## substrate-free Hf$_{0.5}$Zr$_{0.5}$O$_{2}$ film 8 cation layers thick, cut parallel to the (100) plane of the antipolar Pbca crystal, hkl relative to a 10.0 Å × 5.2 Å × 5.1 Å cell, alternating Hf and Zr cation planes, unpassivated
r2SCAN+rVV10 results
remark: not checked against measurements
⟨M–O⟩ bond length of 2-coordinated surface O atoms: 1.98 Å
⟨q$_{Bader}$⟩ of surface O_2c: -1.23 e
⟨M–O⟩ bond length of 4-coordinated surface O atoms: 2.22 Å
⟨q$_{Bader}$⟩ of surface O_4c: -1.37 e